Formula	Case	Theory	Remark	O 1s core-level binding energy (CLBE, from the surface's pre-adsorption vacuum level, aligned to one measured peak) [eV]	O 1s binding energy shift relative to the substrate peak [eV]	Initial-state term of ΔEB(O 1s) relative to the substrate line [eV]	Screening component of the substrate-referenced oxygen 1s binding-energy shift [eV]
OH-terminated α-quartz SiO2(0001) with 9.7 OH nm⁻² as geminal silanols	surface O atom (bonded to H and Si, and to B of the adsorbate; donating an H bond to O; level with the adsorbate-free surface's top heavy atom) beside intact adsorbed BCl3, coverage 0.70 per nm²	r2SCAN ΔSCF on r2SCAN+rVV10 geometries	its lab check passed, but had no case like this	539.76	1.76	1.71	0.05